Computed values

We ran r2SCAN meta-GGA on Cs3NiGe5 [R32] and found that its formation energy per atom is -0.12 eV per atom.